DFT results

compound	case	functional	remark	soft-mode frequency ωs in the a direction [cm^-1]	soft TO mode frequency for E ∥ b [cm^-1]	soft-mode frequency ωs in the c direction [cm^-1]	soft-mode share of the a-axis lattice permittivity	soft-mode fraction of the ionic dielectric constant along b	c-axis soft-mode contribution normalized to the c-axis ionic dielectric constant
Al-substituted rutile TiO2 with interstitial hydrogen (8-f.u. supercell, 1 Al_Ti, 1 H_i)	lowest-energy ordering identified, epitaxial (110) film strained biaxially by +2%, P1, parent rutile axes with a ≤ b	LDA	the same calculation in r2SCAN+rVV10 missed its lab check; the cell is polar, so this may be a frozen ferroelectric's response; r2SCAN+rVV10 missed a lab check of how strain shifts anatase's soft mode; undoped rutile TiO2 comes out much too soft	74	63	63	0.12	0.12	0.86
(Sc, Nb) co-doped SrTiO3 perovskite (1 Sc and 1 Nb on Ti sites per 4 f.u.)	zero-stress geometry in P1, lowest-energy atomic arrangement found, axes chosen so that apc ≤ bpc ≤ cpc	r2SCAN+rVV10	this method missed its lab check; functionals disagree on how polar it is; the cell is polar, so this may be a frozen ferroelectric's response; omits the quantum motion that keeps real SrTiO3 non-polar	92	92	84	0.19	0.19	0.73
anatase TiO2 with 1 Bi for Ti and 1 F for O in 8 formula units	lowest arrangement found, stress-free, space group Cm, the ideal anatase cell's axes a ≤ b	r2SCAN+rVV10	this method missed its lab check; functionals give different space groups; the cell is polar, so this may be a frozen ferroelectric's response	258	43	110	0.13	0.55	0.10
(Mg, Ta) co-doped SrHfO3 perovskite (1 Mg and 2 Ta on Hf sites per 8 f.u.)	most favorable arrangement found, cell and ions relaxed, space group P-1, referred to pseudo-cubic axes a ≤ b ≤ c	LDA	the same calculation in r2SCAN+rVV10 missed its lab check	184	141	184	0.10	0.17	0.11